{"compound": "Sr2PbZrO6", "space_group": "Fm-3m", "system": "at 7.5 GPa", "method": "PBEsol", "effective mass of electrons [m_0]": 0.38}
{"compound": "orthorhombic N₂OTi₂", "space_group": "#36", "system": "+2.4% [100]/[001] shear strain", "method": "PBE", "effective mass of electrons [m_0]": 0.95}
{"compound": "rhombohedral gallium chloride Ga₄Cl₇", "space_group": "#166", "method": "r2SCAN", "effective mass of electrons [m_0]": 0.76}
{"compound": "CsPbI3", "space_group": "Pm-3m", "system": "on the lattice of CsPbBr3", "method": "PBE", "effective mass of electrons [m_0]": 0.11}
{"compound": "monoclinic O₂Si", "space_group": "#5", "method": "r2SCAN", "effective mass of electrons [m_0]": 0.58, "expt.": "O2Si (amorphous): electron mass = 0.5 m_e (film, tunnelling effective mass, thermally grown thin oxide, Fowler-Nordheim tunnelling)"}
{"compound": "rhombohedral sodium niobium oxide NaNbO₃", "space_group": "#161", "system": "[0001] axis strained uniaxially by +1.5%", "method": "optB86b-vdW", "effective mass of electrons [m_0]": 1.13}
{"compound": "monoclinic indium aluminum oxide InAlO₃", "space_group": "#8", "method": "r2SCAN", "effective mass of electrons [m_0]": 0.29}
{"compound": "monoclinic GeIn₂O₇Si", "space_group": "#8", "system": "[100] axis strained uniaxially by +1.5%", "method": "PBEsol", "effective mass of electrons [m_0]": 0.29}
{"compound": "monoclinic yttrium scandium gallium nitride YSc₃GaN₅", "space_group": "#8", "method": "PBE", "effective mass of electrons [m_0]": 0.30}
{"compound": "Sc3Al2N5", "space_group": "C2/m", "system": "-3% biaxial strain in the (100) plane", "method": "r2SCAN", "effective mass of electrons [m_0]": 0.32}
{"compound": "rhombohedral cesium bismuth oxide CsBiO₂", "space_group": "#166", "method": "mBJ", "effective mass of electrons [m_0]": 0.41}
{"compound": "tetragonal I₂K₄O", "space_group": "#139", "method": "PBE", "remark": "doubtful: the differences between the cells may be largely numerical noise or rounding", "effective mass of electrons [m_0]": 0.35}
{"compound": "rhombohedral Cd₂O₆SiSn", "space_group": "#146", "system": "same cell size and shape as Mg₂SnSiO₆", "method": "PBE", "effective mass of electrons [m_0]": 0.27}
{"compound": "orthorhombic AlGa₃P₃Sb", "space_group": "#25", "method": "rSCAN", "remark": "doubtful", "effective mass of electrons [m_0]": 0.19}
{"compound": "trigonal Al₄SSe₃", "space_group": "#156", "system": "(0001) plane strained biaxially by +3%", "method": "LDA", "effective mass of electrons [m_0]": 0.67}
{"compound": "orthorhombic barium hafnium titanium oxide Ba₃HfTi₂O₉", "space_group": "#25", "system": "[010] axis strained uniaxially by -1.6%", "method": "r2SCAN", "effective mass of electrons [m_0]": 0.92}
{"compound": "trigonal Bi₃GeSbTe₇", "space_group": "#156", "system": "at a pressure of 4 GPa", "method": "rev-vdW-DF2", "remark": "doubtful: the gap is so narrow that the bands may be inverted", "effective mass of electrons [m_0]": 0.05}
{"compound": "rhombohedral strontium calcium oxide SrCaO₂", "space_group": "#166", "system": "[0001] axis strained uniaxially by +1.2%", "method": "r2SCAN", "effective mass of electrons [m_0]": 0.54}
{"compound": "cubic Ge₃N₄", "space_group": "#220", "method": "PBE", "effective mass of electrons [m_0]": 0.19}
{"compound": "trigonal C₆Si₅Sn", "space_group": "#156", "system": "at a pressure of 1.5 GPa", "method": "r2SCAN", "effective mass of electrons [m_0]": 0.42}
{"compound": "SbGaS3", "space_group": "R3c", "system": "at 0.5 GPa", "method": "PBE", "remark": "doubtful", "effective mass of electrons [m_0]": 0.84}
{"compound": "Mo4SSe7", "space_group": "P3m1", "system": "-0.5% biaxial strain in the (0001) plane", "method": "GFN1-xTB (tight binding)", "remark": "doubtful: it relaxed to a cell whose proportions differ from the given one's by over 8%", "effective mass of electrons [m_0]": 0.90}
{"compound": "kalsilite (AlKO₄Si)", "space_group": "#173", "method": "r2SCAN", "effective mass of electrons [m_0]": 0.50}
{"compound": "h-BN", "space_group": "#194", "system": "+1.8% [11̄00]/[112̄0] shear strain", "method": "LDA", "effective mass of electrons [m_0]": 0.51}